Relaxed structures from a DFT study of the aqueous cleavage of the Si-Sn bond of SiH2(OH)-SnH3 (a cluster model of SiGeSn) by F⁻; 3 further explicit waters

They can include metastable forms and fragments. Learned potentials proposed many of the starting structures.

An intermediate (1 F, 12 H, 4 O, 1 Si and 1 Sn atoms, charge -1, singlet), relaxed in B3LYP-D4 in a continuum of water:
19
pbc="F F F"
O -1.371 1.184 -1.386
Si -0.276 1.615 -0.024
Sn 1.789 0.382 -1.026
F 0.783 1.915 1.452
O -0.234 -2.235 1.003
O 0.574 -0.367 2.989
O -1.887 -1.436 -1.07
H -1.041 1.41 -2.269
H -0.327 3.086 -0.252
H -1.251 0.991 0.906
H 1.627 -0.074 -2.692
H 2.234 -1.093 -0.233
H 3.25 1.316 -0.978
H -0.85 -1.927 0.292
H 0.632 -2.256 0.566
H 0.239 -1 2.316
H 0.682 0.472 2.495
H -1.747 -0.462 -1.238
H -2.827 -1.521 -0.851
